Relaxed structures from a DFT study of Mg on Ga's site next to S on N's site in GaN (P63mc)

They can include metastable forms and reference structures, such as a clean host or a free molecule. Learned potentials proposed many of the starting structures, and made any amorphous part.

A periodic cell (Ga77MgN77S), relaxed in HSE06:
156
Lattice="11.1469 -2.7582 5.178 -1.5924 -8.2745 10.356 6.3697 -5.5163 -10.356" pbc="T T T"
N 7.99 -6.485 -8.405
Ga 6.364 -7.352 -7.769
N 9.546 -7.363 -5.816
N 12.707 -7.358 -5.817
N 6.364 -7.346 -5.818
N 4.746 -4.615 -5.777
Ga 6.377 -9.189 -5.192
Ga 4.768 -6.459 -5.154
Ga 7.96 -6.457 -5.156
Ga 11.133 -6.438 -5.181
N 6.392 -9.178 -3.251
N 9.553 -9.195 -3.224
N 12.727 -9.199 -3.226
N 15.886 -9.242 -3.229
N 4.774 -6.444 -3.213
N 7.957 -6.436 -3.216
N 11.116 -6.433 -3.229
N 3.182 -3.682 -3.214
N 6.366 -3.681 -3.248
Ga 14.299 -10.156 -2.593
Ga 4.783 -10.05 -2.622
Ga 7.961 -10.115 -2.588
Ga 11.138 -10.119 -2.588
Ga 6.371 -7.354 -2.577
Ga 9.54 -7.359 -2.581
Ga 12.683 -7.36 -2.589
Ga 4.779 -4.601 -2.592
Ga 7.959 -4.593 -2.597
Ga 15.699 -7.482 -2.507
N 6.496 -12.943 -0.71
N 4.78 -9.969 -0.71
N 7.962 -10.116 -0.632
N 11.146 -10.112 -0.636
N 14.323 -10.115 -0.641
N 9.554 -7.357 -0.632
N 12.73 -7.355 -0.636
N 3.167 -7.326 -0.633
N 6.386 -7.331 -0.632
N 4.786 -4.601 -0.642
N 7.965 -4.589 -0.648
N 11.149 -4.603 -0.645
N 3.201 -1.865 -0.633
Mg 4.779 -11.952 -0.471
Ga 7.974 -11.97 -0.016
Ga 11.162 -11.951 0.001
Ga 14.327 -11.953 -0.01
Ga 3.197 -9.177 -0.017
Ga 6.362 -9.18 -0.015
Ga 9.55 -9.198 0.002
Ga 12.733 -9.194 0.002
Ga 4.779 -6.437 -0.007
Ga 7.969 -6.423 -0.003
Ga 11.14 -6.436 0.005
Ga 14.308 -6.43 0.024
Ga 3.192 -3.691 -0.007
Ga 6.373 -3.679 -0.003
Ga 1.611 -0.919 -0.018
S 4.775 -11.954 1.886
N 14.321 -11.935 1.93
N 7.979 -6.421 1.949
N 3.194 -3.702 1.946
N 9.557 -3.696 1.926
N 9.557 -14.714 1.951
N 8.023 -11.955 1.954
N 11.174 -11.945 1.953
N 9.555 -9.194 1.956
N 12.736 -9.186 1.953
N 3.157 -9.142 1.951
N 6.398 -9.146 1.954
N 1.57 -6.418 1.952
N 4.78 -6.435 1.951
N 11.147 -6.435 1.955
N 6.374 -3.679 1.95
Ga 9.609 -12.875 2.59
Ga 12.756 -12.873 2.59
Ga 7.967 -10.112 2.593
Ga 11.149 -10.11 2.591
Ga 14.321 -10.108 2.597
Ga 9.558 -7.354 2.59
Ga 12.734 -7.353 2.596
Ga 3.161 -7.309 2.584
Ga 6.395 -7.314 2.589
Ga 1.585 -4.585 2.582
Ga 4.787 -4.602 2.588
Ga 7.969 -4.591 2.591
Ga 11.147 -4.594 2.588
Ga 3.211 -1.882 2.586
Ga 6.369 -1.841 2.588
Ga 6.591 -12.998 2.671
Ga 4.776 -9.86 2.672
N 14.207 -15.698 4.465
N 9.562 -12.871 4.545
N 12.745 -12.873 4.546
N 1.598 -10.118 4.539
N 7.96 -10.114 4.547
N 11.143 -10.114 4.543
N 3.184 -7.351 4.535
N 6.367 -7.359 4.542
N 9.554 -7.358 4.543
N 12.731 -7.347 4.546
N 1.595 -4.591 4.53
N 4.774 -4.602 4.54
N 7.945 -4.622 4.541
N 11.145 -4.59 4.544
N 6.398 -12.886 4.58
N 4.774 -10.084 4.58
Ga 12.728 -14.728 5.159
Ga 4.774 -11.955 5.152
Ga 11.158 -11.953 5.18
Ga 7.984 -11.943 5.203
Ga 3.165 -9.179 5.201
Ga 6.384 -9.186 5.203
Ga 9.557 -9.193 5.179
Ga 12.727 -9.182 5.178
Ga 1.596 -6.426 5.166
Ga 4.777 -6.436 5.177
Ga 7.96 -6.445 5.178
Ga 11.142 -6.425 5.177
Ga 3.186 -3.683 5.18
Ga 6.366 -3.68 5.172
Ga 9.534 -3.673 5.158
N 12.674 -14.714 7.128
N 11.146 -11.951 7.134
N 7.965 -11.945 7.144
N 3.178 -9.192 7.142
N 6.37 -9.202 7.144
N 9.552 -9.195 7.132
N 7.954 -6.463 7.13
N 1.616 -6.426 7.106
N 4.779 -6.439 7.127
N 11.138 -6.43 7.132
Ga 0.055 -7.386 7.733
Ga 9.554 -12.873 7.766
Ga 12.737 -12.871 7.766
Ga 1.591 -10.119 7.778
Ga 4.771 -10.121 7.761
Ga 7.967 -10.109 7.782
Ga 11.139 -10.112 7.773
Ga 3.191 -7.352 7.774
Ga 6.361 -7.365 7.767
Ga 9.555 -7.361 7.771
N 4.779 -10.12 9.71
N 7.97 -10.108 9.732
N 11.145 -10.112 9.728
N 3.219 -7.356 9.722
N 6.375 -7.355 9.711
N 9.558 -7.357 9.726
Ga 7.965 -11.956 10.341
Ga 11.145 -11.959 10.343
Ga 3.188 -9.197 10.349
Ga 6.362 -9.192 10.341
Ga 9.558 -9.191 10.386
N 11.151 -11.977 12.284
N 6.35 -9.184 12.283
N 9.559 -9.191 12.358
Ga 7.913 -10.14 12.909

A periodic cell (Ga77MgN77S), relaxed in DD-r2SCAN (18.4% exact exchange):
156
Lattice="11.0986 -2.7462 5.1569 -1.5855 -8.2385 10.3138 6.342 -5.4924 -10.3138" pbc="T T T"
N 7.956 -6.457 -8.37
Ga 6.336 -7.32 -7.737
N 6.337 -7.313 -5.794
N 9.505 -7.33 -5.793
N 12.651 -7.325 -5.793
N 4.726 -4.594 -5.753
Ga 6.35 -9.148 -5.17
Ga 11.085 -6.409 -5.159
Ga 4.748 -6.43 -5.132
Ga 7.926 -6.428 -5.134
N 9.512 -9.154 -3.211
N 12.673 -9.159 -3.213
N 15.818 -9.202 -3.216
N 6.366 -9.137 -3.238
N 4.754 -6.416 -3.2
N 7.923 -6.407 -3.203
N 11.068 -6.404 -3.216
N 3.169 -3.665 -3.2
N 6.339 -3.665 -3.234
Ga 7.927 -10.07 -2.577
Ga 11.09 -10.075 -2.577
Ga 14.237 -10.111 -2.581
Ga 4.763 -10.005 -2.611
Ga 6.344 -7.321 -2.565
Ga 9.499 -7.327 -2.57
Ga 12.628 -7.327 -2.578
Ga 4.759 -4.58 -2.581
Ga 7.925 -4.572 -2.585
Ga 15.632 -7.448 -2.497
N 6.471 -12.887 -0.708
N 4.76 -9.922 -0.707
N 7.928 -10.071 -0.63
N 11.098 -10.068 -0.633
N 14.262 -10.07 -0.638
N 3.153 -7.293 -0.63
N 6.36 -7.298 -0.629
N 9.514 -7.324 -0.629
N 12.676 -7.323 -0.633
N 4.766 -4.58 -0.639
N 7.931 -4.568 -0.645
N 11.101 -4.583 -0.642
N 3.188 -1.857 -0.63
Mg 4.759 -11.899 -0.475
Ga 7.94 -11.917 -0.015
Ga 11.114 -11.898 0.002
Ga 14.265 -11.9 -0.009
Ga 9.509 -9.157 0.003
Ga 12.679 -9.153 0.003
Ga 3.183 -9.136 -0.016
Ga 6.336 -9.139 -0.013
Ga 4.759 -6.409 -0.006
Ga 7.936 -6.394 -0.002
Ga 11.093 -6.408 0.006
Ga 14.247 -6.401 0.025
Ga 3.179 -3.675 -0.006
Ga 6.345 -3.662 -0.002
Ga 1.605 -0.915 -0.016
N 9.515 -14.649 1.943
S 4.754 -11.901 1.876
N 7.989 -11.902 1.946
N 11.126 -11.892 1.946
N 14.259 -11.882 1.922
N 9.515 -9.153 1.948
N 3.143 -9.102 1.943
N 6.372 -9.106 1.947
N 12.681 -9.146 1.945
N 1.563 -6.389 1.945
N 4.76 -6.406 1.943
N 7.945 -6.392 1.942
N 11.099 -6.407 1.948
N 3.181 -3.686 1.939
N 6.347 -3.662 1.943
N 9.516 -3.679 1.918
Ga 9.568 -12.818 2.58
Ga 12.701 -12.816 2.58
Ga 7.934 -10.068 2.583
Ga 11.102 -10.065 2.581
Ga 14.259 -10.063 2.588
Ga 3.148 -7.276 2.574
Ga 6.368 -7.281 2.579
Ga 9.518 -7.321 2.58
Ga 12.679 -7.32 2.586
Ga 1.579 -4.564 2.572
Ga 4.767 -4.581 2.578
Ga 7.935 -4.571 2.582
Ga 11.1 -4.573 2.578
Ga 3.197 -1.873 2.576
Ga 6.342 -1.832 2.579
Ga 6.562 -12.941 2.66
Ga 4.756 -9.817 2.661
N 14.144 -15.63 4.446
N 9.52 -12.814 4.527
N 12.69 -12.816 4.528
N 1.591 -10.073 4.521
N 7.926 -10.07 4.528
N 11.095 -10.07 4.525
N 3.171 -7.318 4.517
N 6.34 -7.327 4.524
N 9.513 -7.325 4.525
N 12.676 -7.314 4.527
N 1.589 -4.57 4.511
N 4.754 -4.581 4.522
N 7.911 -4.601 4.523
N 11.097 -4.57 4.525
N 6.37 -12.829 4.562
N 4.754 -10.04 4.562
Ga 12.673 -14.663 5.139
Ga 4.754 -11.902 5.132
Ga 1.59 -6.397 5.146
Ga 9.492 -3.657 5.138
Ga 7.95 -11.89 5.182
Ga 11.11 -11.9 5.16
Ga 9.515 -9.152 5.159
Ga 3.152 -9.138 5.18
Ga 6.357 -9.146 5.182
Ga 12.672 -9.141 5.158
Ga 4.757 -6.408 5.157
Ga 7.926 -6.416 5.158
Ga 11.094 -6.396 5.157
Ga 3.173 -3.666 5.16
Ga 6.339 -3.663 5.151
N 12.619 -14.649 7.1
N 7.931 -11.892 7.115
N 11.098 -11.898 7.106
N 3.165 -9.151 7.113
N 6.343 -9.162 7.115
N 9.511 -9.155 7.103
N 1.61 -6.397 7.077
N 4.759 -6.41 7.098
N 7.92 -6.434 7.101
N 11.09 -6.401 7.103
Ga 9.513 -12.817 7.735
Ga 12.682 -12.814 7.735
Ga 1.585 -10.075 7.748
Ga 4.751 -10.077 7.73
Ga 11.091 -10.067 7.742
Ga 0.056 -7.354 7.702
Ga 3.178 -7.319 7.744
Ga 6.334 -7.332 7.736
Ga 9.514 -7.328 7.741
Ga 7.933 -10.064 7.751
N 4.758 -10.075 9.671
N 7.936 -10.063 9.693
N 11.097 -10.067 9.689
N 3.206 -7.323 9.683
N 6.348 -7.323 9.671
N 9.517 -7.324 9.688
Ga 7.931 -11.904 10.299
Ga 11.097 -11.907 10.301
Ga 3.175 -9.156 10.307
Ga 6.335 -9.151 10.3
Ga 9.517 -9.151 10.345
N 11.104 -11.925 12.234
N 6.322 -9.143 12.233
N 9.518 -9.15 12.31
Ga 7.879 -10.096 12.856

A periodic cell (Ga77MgN77S), relaxed in r2SCAN:
156
Lattice="11.1433 -2.7573 5.1844 -1.5919 -8.2718 10.3687 6.3676 -5.5145 -10.3687" pbc="T T T"
N 7.988 -6.483 -8.416
Ga 6.362 -7.349 -7.777
N 9.543 -7.36 -5.824
N 12.702 -7.355 -5.825
N 6.362 -7.343 -5.826
N 4.745 -4.612 -5.784
Ga 6.376 -9.185 -5.196
Ga 4.767 -6.457 -5.159
Ga 7.958 -6.454 -5.161
Ga 11.13 -6.436 -5.185
N 6.391 -9.174 -3.255
N 6.364 -3.679 -3.253
N 9.55 -9.191 -3.229
N 12.724 -9.196 -3.231
N 15.882 -9.239 -3.235
N 4.773 -6.442 -3.218
N 7.955 -6.432 -3.221
N 11.112 -6.43 -3.234
N 3.181 -3.68 -3.218
Ga 14.295 -10.152 -2.594
Ga 7.959 -10.111 -2.59
Ga 11.135 -10.115 -2.59
Ga 4.782 -10.045 -2.623
Ga 6.369 -7.35 -2.578
Ga 9.538 -7.356 -2.583
Ga 12.679 -7.357 -2.591
Ga 4.778 -4.599 -2.594
Ga 7.957 -4.591 -2.598
Ga 15.695 -7.478 -2.509
N 6.495 -12.938 -0.712
N 4.779 -9.964 -0.711
N 7.959 -10.112 -0.634
N 11.143 -10.108 -0.637
N 14.319 -10.111 -0.642
N 9.552 -7.354 -0.633
N 12.727 -7.352 -0.637
N 3.166 -7.322 -0.634
N 6.385 -7.327 -0.633
N 4.785 -4.599 -0.643
N 7.963 -4.587 -0.649
N 11.146 -4.601 -0.646
N 3.201 -1.864 -0.634
Mg 4.778 -11.947 -0.47
Ga 7.972 -11.966 -0.015
Ga 11.159 -11.946 0.003
Ga 14.323 -11.949 -0.008
Ga 3.197 -9.173 -0.016
Ga 6.361 -9.176 -0.013
Ga 9.547 -9.194 0.003
Ga 12.73 -9.19 0.004
Ga 4.778 -6.434 -0.006
Ga 7.967 -6.42 -0.001
Ga 11.137 -6.433 0.007
Ga 14.304 -6.427 0.026
Ga 3.192 -3.69 -0.005
Ga 6.371 -3.677 -0.002
Ga 1.612 -0.918 -0.016
S 4.773 -11.95 1.889
N 14.316 -11.931 1.931
N 3.194 -3.7 1.948
N 9.554 -3.694 1.927
N 9.554 -14.708 1.952
N 8.021 -11.95 1.955
N 11.171 -11.94 1.955
N 9.553 -9.19 1.957
N 12.732 -9.183 1.955
N 3.156 -9.139 1.952
N 6.397 -9.143 1.955
N 1.569 -6.415 1.954
N 4.779 -6.432 1.952
N 7.977 -6.418 1.951
N 11.144 -6.432 1.957
N 6.373 -3.677 1.952
Ga 9.606 -12.87 2.595
Ga 12.752 -12.868 2.595
Ga 7.965 -10.108 2.597
Ga 11.146 -10.106 2.595
Ga 14.317 -10.104 2.602
Ga 9.556 -7.351 2.595
Ga 3.161 -7.306 2.589
Ga 6.393 -7.311 2.594
Ga 12.73 -7.35 2.601
Ga 1.585 -4.583 2.587
Ga 4.786 -4.599 2.593
Ga 7.967 -4.589 2.596
Ga 11.144 -4.592 2.592
Ga 3.21 -1.88 2.591
Ga 6.368 -1.84 2.593
Ga 6.588 -12.992 2.675
Ga 4.775 -9.858 2.676
N 14.202 -15.693 4.47
N 1.598 -10.114 4.544
N 11.14 -10.11 4.548
N 6.366 -7.356 4.547
N 9.552 -7.354 4.548
N 3.183 -7.348 4.54
N 1.595 -4.588 4.534
N 4.773 -4.599 4.545
N 7.943 -4.62 4.546
N 11.141 -4.588 4.549
N 6.397 -12.881 4.586
N 9.559 -12.866 4.55
N 12.742 -12.868 4.551
N 4.773 -10.08 4.586
N 7.958 -10.11 4.551
N 12.727 -7.343 4.55
Ga 12.724 -14.723 5.166
Ga 4.773 -11.95 5.16
Ga 7.982 -11.938 5.211
Ga 11.155 -11.949 5.188
Ga 3.165 -9.175 5.209
Ga 6.382 -9.183 5.211
Ga 9.554 -9.189 5.187
Ga 12.723 -9.178 5.186
Ga 1.596 -6.423 5.174
Ga 4.776 -6.433 5.185
Ga 7.958 -6.442 5.186
Ga 11.138 -6.422 5.185
Ga 3.185 -3.681 5.188
Ga 6.364 -3.678 5.179
Ga 9.53 -3.671 5.166
N 12.67 -14.708 7.136
N 11.143 -11.946 7.142
N 3.177 -9.188 7.15
N 9.549 -9.191 7.14
N 7.952 -6.46 7.138
N 1.616 -6.423 7.114
N 4.779 -6.436 7.135
N 11.135 -6.427 7.139
N 7.963 -11.94 7.152
N 6.369 -9.199 7.152
Ga 0.056 -7.383 7.745
Ga 9.551 -12.868 7.777
Ga 12.733 -12.866 7.777
Ga 1.591 -10.116 7.79
Ga 4.77 -10.117 7.772
Ga 7.965 -10.105 7.794
Ga 11.136 -10.108 7.784
Ga 6.36 -7.362 7.779
Ga 9.552 -7.358 7.783
Ga 3.191 -7.349 7.786
N 4.777 -10.116 9.721
N 7.968 -10.103 9.744
N 11.142 -10.107 9.739
N 3.219 -7.353 9.733
N 6.374 -7.352 9.722
N 9.556 -7.354 9.738
Ga 7.963 -11.952 10.355
Ga 11.142 -11.955 10.357
Ga 3.188 -9.193 10.363
Ga 6.361 -9.188 10.356
Ga 9.555 -9.188 10.401
N 11.148 -11.973 12.298
N 6.348 -9.18 12.297
N 9.556 -9.187 12.374
Ga 7.91 -10.136 12.926
